DFT results

(211) twin boundary in C11b WSi2
functional: r2SCAN
minimum Si-Si distance: 2.40 Å
nearest-neighbour Si–W spacing (minimum): 2.47 Å
minimum W-W distance: 3.14 Å

Si(100)-(2×1), with one F on each dimer atom, Cl atom (in BCl2; bonded to B; one of 2 alike) of reacted BCl3 (split into BCl2F (with F from the slab, with no bond to the surface) and Cl (on Si)), coverage 0.85 per nm²
functional: PBEsol ΔSCF on r²SCAN+rVV10 geometries
remark: not checked against measurements; other products may be lower
Cl 2p3/2 binding energy shift relative to Cl bonded to B in gas-phase BCl3: -0.83 eV

(0001)-oriented 4H-SiC with a single OH attached to every outermost silicon atom, C atom (in C8H26N4Zr; bonded to 3 H and N; one of 8 alike) of reacted Zr(NMe2)4 (turned into C8H26N4Zr (with H2 from the slab, on O)), surface coverage 1.02 nm⁻²
functional: r²SCAN ΔSCF on r²SCAN+rVV10 geometries
remark: not checked against measurements; an idealized termination; other products may be lower
binding-energy shift of the C 1s photoelectron peak relative to the C site bonded to 3 H and N in the gas-phase TDMAZ precursor: -0.61 eV
initial-state C 1s binding-energy shift vs. C bound to 3 H and N in Zr(NMe2)4(g): 0.41 eV
final-state (screening) part of the C 1s shift (relative to C bonded to 3 H and N in gaseous Zr(NMe2)4): -1.02 eV

aqueous half-reaction [MoO2F(OH)(H2O)2] + H⁺ + e⁻ ⇌ [MoOF(OH)2(H2O)2]
functional: r²SCAN-D4/SMD//B3LYP-D4 with 12 explicit outer waters
remark: the method's mean absolute error on like measurements is 0.30 V
standard electrode potential vs SHE: -0.11 V

Mo(110), with half a layer of O in threefold hollows (2×1), F atom (bonded to Si; F-Si 1.57 Å; one of 2 alike) of intact adsorbed SiF4, coverage 0.89 per nm²
functional: r²SCAN ΔSCF on r²SCAN+rVV10 geometries
remark: not checked against measurements; partly dissociated, with a bond stretched by over 18%; at best metastable, as a reacted form is lower
F 1s binding energy shift relative to F bonded to Si in gas-phase SiF4 (work function of the adsorbate-free surface added): -3.30 eV
initial-state component of the F 1s binding energy shift with respect to F bound to Si in gaseous SiF4, vacuum-referenced by adding the adsorbate-free surface's work function: -1.32 eV
F 1s final-state shift (screening part only) vs. Si-bonded F in SiF4(g), after adding the adsorbate-free surface work function: -1.98 eV

the Ni vacancy on Ni-terminated δ-Ni2Si(100), ideal cut, lowest-energy termination
functional: r2SCAN
remark: not checked against measurements
harmonic TST attempt frequency for the [010] hop: 28 THz
abs(ν‡), imaginary mode at the transition state, along [010]: 2.5 THz

perovskite SrTiO3 with 1 Mg for Ti and 1 O vacancy in 4 formula units, lowest arrangement found, stress-free, space group Pm, pseudocubic axes a ≤ b ≤ c
functional: LDA
remark: not checked against measurements
a: 3.852 Å
b-axis length: 3.877 Å
lattice parameter c: 3.890 Å
V per formula unit: 58.10 Å3
average cation–anion–cation bond angle between linked octahedra: 167.4 degrees
maximum deviation of the cell angles from 90°: 0.3 degrees

gaseous thionyl chloride (SOCl2), Cl atom (bonded to S; one of 2 alike), isolated molecule
functional: PBEsol ΔSCF on r²SCAN+rVV10 geometries
Cl 2p3/2 BE (vs. E_vac, one-point calibration to experiment): 206.42 eV
Cl 2p3/2 binding energy shift relative to Cl bonded to H in gas-phase HCl: -0.97 eV

non-crystalline Al2O3 layer over a non-crystalline SiO2 underlayer, Al atom (bonded to 3 O at 1.79 to 1.88 Å and 1 Al at 2.60 Å; 1.5 Å from the defect's centre; 4.3 Å into the amorphous Al2O3 from the interface) at an O vacancy (charge -2; 4.4 Å into the amorphous Al2O3 from the interface) in a stack
functional: HSE06 ΔSCF
remark: atoms' shifts narrowly missed their lab check; one small model of the interface; includes a wider rearrangement of the stack; the frozen core made Al's shifts 12% off in test molecules
change in the same atom's Al 2p binding energy on introducing the defect: -1.37 eV

amorphous In-Zn oxide (In:Zn = 5:1), defect-free, quenched sample 1
functional: r²SCAN ΔSCF
remark: such values missed their lab check; a learned potential made the glass
Δ[EB(O 1s) − EB(In 3d)] (mean binding energies, relative to crystalline In2O3): -0.11 eV
Δ[EB(O 1s) − EB(Zn 2p)] (mean binding energies, relative to crystalline ZnO): -0.64 eV

zinc-blende ZnTe, Ni_Zn
functional: r²SCAN+rVV10 with HSE06 band edges
remark: this method missed its lab check
highest stable charge state: 0.00 e

β-Si3N4(0001) with 6.0 NH2 and 6.0 NH per nm², C atom (in C4H14HfN3; bonded to 3 H and N; one of 4 alike) of the adsorbed product of the step N-Hf(NMe2)3* + NH3 → N-Hf(NH2)(NMe2)2* + HNMe2 (earlier: Hf(NMe2)4 binds at N-H and loses NMe2 as HNMe2), coverage 0.67 per nm²
functional: r²SCAN on r²SCAN+rVV10 geometries
remark: the product may have lower forms
ground-state Bader charge of C: 0.43 e
atoms-in-molecules (AIM) charge on C with the core vacancy present and its charge counted: -0.73 e
adsorbate Bader electron gain in the core-hole state (overstates charge transfer): 0.14
range of initial-state C 1s core-level shifts among like atoms (max − min): 0.28 eV

a vacancy of Sn in free-standing monolayer 1T-SnS2
functional: dielectric-dependent range-separated hybrid r²SCAN
remark: the same atoms are lower as another defect; one charge is never the lowest in HSE06 (negative U); such values missed their lab check
double donor level (+2/+1) above Ev: 1.13 eV
double donor level (+2/+1) below Ec: 2.45 eV
Fermi-level position of the +2/+1 charge-state transition, with the vacuum level as zero: -6.89 eV
donor level (+1/0) above Ev: 1.13 eV
donor level (+1/0) below Ec: 2.46 eV
Fermi-level position of the +1/0 charge-state transition, with the vacuum level as zero: -6.90 eV

interstitial C at the (101) twin boundary in MnP-type NiSi, one solute atom per 1.01 nm²
functional: PBEsol
remark: not checked against measurements; the fracture surfaces are metastable
ΔW_sep per solute atom (Rice-Wang), solute at the most stable site of either fracture surface, negative for embrittlement: -0.80 eV

cubic rhodium [Fm-3m], H atoms randomly occupying interstitial sites, c = 5.8/100 per lattice site
functional: PBEsol
typical spacing from one hydrogen atom to the closest other hydrogen atom: 3.40 Å
typical shortest H–Rh distance for each H atom: 1.92 Å
typical spacing from one rhodium atom to the closest other rhodium atom: 2.65 Å

amorphous In-Ga-Zn-O (In:Ga:Zn = 2:2:1), O atom (bonded to 2 In, 1 Ga and 1 Zn; 3.52 Å from the defect) at interstitial H (charge -1; as a hydroxyl; nearest metals In at 2.6 Å, In at 2.6 Å, In at 2.7 Å, Ga at 2.8 Å and In at 2.8 Å)
functional: r2SCAN
remark: not checked against measurements; a learned potential made the glass; it may ionize in a larger cell; metals trap two of the electrons, and in HSE06 such forms are almost never as stable as charge +1; without the cell's charged background, about 0.2 eV higher per unit of positive charge; with the core hole its sign may differ
O 1s binding energy shift in the initial-state approximation, relative to the O mean in the pristine film: 0.22 eV
O 1s binding energy shift in the initial-state approximation, relative to the same atom without the defect: 0.08 eV

amorphous HfO2 with 6.7 OH per nm², tetrakis(dimethylamido)hafnium adsorbed on a full inhibitor layer of iodoethane (bound by EtI → C2H5* + I*; 1.7 per nm²), less one molecule per cell,, 1.19 nm² cell, gas at 10 Pa
functional: transition-state theory on HSE06-D3(BJ)//r²SCAN+rVV10
remark: not checked against measurements; one patch of a glass that a learned potential made; with estimated vibrations
log10 θeq of the intact molecule at 250 °C, neglecting reactions: -2.7

Ir(111), with a quarter layer of O in fcc hollows (2×2), C atom (bonded to 3 H and Pt; 4.3 Å above the adsorbate-free surface's top heavy atom; one of 2 alike) of intact adsorbed Pt(MeCp)Me3, coverage 0.98 per nm²
functional: r²SCAN ΔSCF on r²SCAN+rVV10 geometries
remark: its lab check passed, but had no case like this; a charge-transfer final state, so the main line may lie higher
C 1s core-level binding energy (CLBE, Fermi-level reference, aligned to one measured peak): 283.97 eV

sapphire (alumina), V_O–C_Al complex, charge state +1
functional: r2SCAN
net Bader charge of one oxygen atom located 3.2 Å from the centre of the defect: -1.68 e
mean Bader charge per atom for 2 O atoms lying 3.3 Å from the defect center: -1.65 e

the aqueous conversion of [Zn(C4H4O5)(H2O)5] (octahedral, singlet, ligand bound by 1 carboxyl O, protonated at alcohol O) to [Zn(C4H4O5)(H2O)3] (octahedral, singlet, ligand bound by 1 alcohol OH and 2 carboxyl O, protonated at coordinated alcohol O), balanced by liquid water; ligand, in any protonation state: L-malate
functional: PBE0-D3(BJ)/SMD//B3LYP-D4 with no outer waters
remark: not checked against measurements
standard free energy change ΔG° at 25 °C: -7.3 kJ/mol

clean Pt(111), one impact of a neutral 4 eV Xe atom, 45° off normal, 0 K slab, initial line of flight 1.72 and 1.99 Å from two Pt atoms of the top layer, depth z positive into the slab from the outermost host atom
functional: r²SCAN molecular dynamics
remark: one trajectory, not a mean
projectile depth after 172.7 fs: -2.15 Å
projectile depth after 244.7 fs: -2.72 Å
projectile depth after 304.7 fs: -3.35 Å
projectile depth after 364.7 fs: -3.98 Å
projectile depth after 424.7 fs: -4.59 Å

isolated neutral Mn–Sr atom pair, lowest state found, referenced to the free atoms
functional: scalar-relativistic Hartree-Fock
remark: not checked against measurements
interaction energy ΔE_int at 0.25 Å: 9815.3 eV
interaction energy ΔE_int at 0.3 Å: 6511.8 eV
interaction energy ΔE_int at 0.35 Å: 4355.4 eV
interaction energy ΔE_int at 0.4 Å: 2994.0 eV
interaction energy ΔE_int at 0.45 Å: 2144.2 eV
interaction energy ΔE_int at 0.5 Å: 1582.0 eV

rock-salt zirconium monophosphide
functional: PBEsol
remark: not checked against measurements
squared Drude plasma energy: 43.4 eV²

TaSi2 [P6222], randomly placed Ta atoms on Si sites, 5.8 per 100 lattice sites, or 9% of the Si sites, atoms at rest, averaged over directions
functional: PBEsol + Kubo-Greenwood
remark: not checked against measurements
ρ_res: 172 uOhm cm
residual resistivity per unit defect concentration: 30 μΩ cm per % of sites